Calculated properties

1. 4H-SiC [P63mc], O interstitial defect paired with a S dopant on a C site (O_i–S_C), 4H polytype, charge +1, spin 1/2, on the quasi-cubic site of C, about C1 symmetry, nucleus: S with 4 Si at 2.17 to 2.30 Å, part of the defect, 5.59 Å from the atom with the most spin: HSE06 hybrid DFT (remark: this charge is never the stable one; the isotropic part lacks core polarization) isotropic ³³S hyperfine coupling a 0.56 MHz, axial ³³S hyperfine coupling b (A∥ = a + 2b) 0.14 MHz